r2SCAN meta-GGA gives Sc3SiSe2 (space group C2/m, no. 12) a formation enthalpy of -1.5 eV/atom.
r2SCAN meta-GGA predicts that KNO2 (space group P2_1/c, no. 14) has a magnetization M of 0.0 Bohr magnetons per atom.
r2SCAN meta-GGA gives Li2SrZn2Si2 (space group R-3m) a magnetization M of 0.0 Bohr magnetons per atom.
r2SCAN with the coupling to phonons gives CaY2Pd3Al3 intermetallic (space group Amm2, no. 38) an electronic heat capacity coefficient γel (r2SCAN functional) of 17.98 mJ/(mol K²).
HSE06 hybrid DFT predicts that BiAgP2Se6 (space group R-3, no. 148) (carriers: electrons) has a minimum eigenvalue of the electron effective mass tensor at the HSE06 level of 0.81 m0, a me* (HSE06, heaviest direction) of 9.42 m0, an assured conduction-band density of states effective mass at the HSE06 level of 0.61 m0, an electron complexity factor (HSE06) of 2.8, an assured electron complexity factor (HSE06) of 1 and a smallest HSE06-calculated vertical energy difference between the electron band and the next band near the CB edge of 0.14 eV.
r2SCAN meta-GGA predicts that the (112) surface of Ba4LaO5 (space group I4/m) has a surface energy σ of 0.5 J/m².
r2SCAN meta-GGA predicts that Mg3Au2In intermetallic (space group Pmc2_1, no. 26) has a cell volume per atom of 20 Å3/atom.
HSE06+D3 predicts that lithium tungsten nitride (Li6WN4) (space group P4_2/nmc, no. 137) has a formation enthalpy of -0.9 eV/atom.
HSE06 hybrid DFT gives calcium gallium oxide (CaGa10O16) (space group R3m, no. 160) a calculated electronic band gap of 3.8 eV.
DFT (PBEsol) predicts that bismuth aluminum oxide (Bi2Al4O9) (space group Pbam, no. 55) (temperature: 300) has a PBEsol phonon thermal conductivity in the c direction at 300 K from the Boltzmann transport equation of 6.66 W/(m·K).
r2SCAN meta-GGA predicts that the (20-21) face of Pd2InGa intermetallic (space group P6_3/mmc, no. 194) has a surface energy σ of 1.3 J/m².
r2SCAN+U gives Li2Cr3SbO8 (space group P63mc) a magnetization M of 0.0 Bohr magnetons per atom.
r2SCAN meta-GGA predicts that Sr3Ga2As4 (space group C2/c) has a lattice thermal conductivity along the most conductive direction at 300 K (r2SCAN) of 1.70 W/(m·K).
r2SCAN meta-GGA gives Ba3OTe2 (space group P4/nmm, no. 129) a cell volume per atom of 36 Å3/atom.
r2SCAN meta-GGA gives delafossite CuInO2 (space group R-3m) a phonon thermal conductivity κph in the direction where it is highest, from the Boltzmann equation with r2SCAN at 300 K of 37.31 W/(m·K).
HSE06 hybrid DFT predicts that rubidium platinum selenide (RbPt2Se3) (space group R-3m, no. 166) has a phonon thermal conductivity in the direction of highest conductivity at 300 K from HSE06 Boltzmann transport calculations of 2.99 W/(m·K).
AMSET without the carriers' screening of phonons (r2SCAN's bands fitted to HSE06's, with spin-orbit coupling) gives Cu3VTe4 (space group P-43m) a POP share of the total hole scattering rate at 600 K (pure crystal) of 91 %, a p-type power factor anisotropy at 600 K (AMSET, best-axis peak over worst-axis value at the same doping) of 1.0, a p-type PF_max (AMSET, best axis, 600 K) of 36.4 μW/(cm K²), a p-type conductivity at p = 10¹⁹ cm⁻³ and 600 K (AMSET) of 129 S/cm and a hole mobility at p = 10¹⁹ cm⁻³ and 600 K (AMSET) of 81 cm²/Vs.
HSE06 with spin-orbit coupling predicts that sodium gallium telluride (NaGaTe2) (space group I-42d, no. 122) has a calculated electronic band gap of 2.1 eV.
r2SCAN+rVV10 gives niobium palladium telluride (Nb2PdTe6) (space group C2/m, no. 12) a degree of current spin polarization (negative when minority-spin dominated) of 0.00 %, a Fermi velocity (RMS average) of 4.00 10⁵ m/s, a minimum plasma energy ħω_p over all directions of 0.70 eV, an electron mean free path–resistivity product λρ_0 of 56.7 10⁻¹⁶ Ω m², a ρλ figure of merit along the optimum axis of 27.3 10⁻¹⁶ Ω m² and a ρλ along the worst axis of 290.2 10⁻¹⁶ Ω m².
strained cells' levels (r2SCAN, without spin-orbit coupling) gives Ca3Sn2O7 (space group Cmc21) a deformation potential E_def of the valence band of 2.4 eV.
r2SCAN+rVV10 gives the (10-12) face of thallium scandium molybdenum oxide (TlScMo2O8) (space group P-3m1, no. 164) a surface energy σ of 0.4 J/m².
HSEsol gives AlZnPSe (space group R3m, no. 160) a calculated direct gap Eg^dir of 3.07 eV, a calculated Eg (with SOC) of 2.70 eV, a D_calc of 3.97 g/cm3 and a decomposition energy (negative if stable) of 13 meV/atom.
HSE06 hybrid DFT gives Tl2Cd2TeO6 (space group C2/m) a cell volume per atom of 17 Å3/atom.
r2SCAN meta-GGA predicts that CsCl-type AlDy (remark: 4f moments left out) has a magnetization M of 0.0 Bohr magnetons per atom.
r2SCAN meta-GGA gives tin vanadium oxide (SnVO4) (space group I4_1md, no. 109) a K0 of 206 GPa.
r2SCANh predicts that BaSrFe4O8 (space group P-31m) has a magnetization M of 0.0 Bohr magnetons per atom.
r2SCAN meta-GGA gives the (22-1) face of zinc beryllium telluride (ZnBe2Te3) (space group Cc, no. 9) a surface energy σ of 0.5 J/m².
r2SCAN+rVV10 predicts that the (103) face of Ta5W3 intermetallic (space group P4/mmm, no. 123) has a workfunction of 4.6 eV.
r2SCAN+rVV10 predicts that the Y6CN2 (10-1) surface (space group C2/m, no. 12) has a workfunction of 3.0 eV.
r2SCAN meta-GGA predicts that the (150) face of titanium gallium carbide (Ti3GaC) (space group Cmcm, no. 63) has a surface energy σ of 2.2 J/m².
r2SCAN meta-GGA gives KSmO2 (space group R-3m) (remark: 4f moments left out) a magnetization M of 0.0 Bohr magnetons per atom.
r2SCAN meta-GGA gives cadmium neptunium oxide (CdNpO4) (space group C2/m, no. 12) a formation enthalpy of -2.4 eV/atom.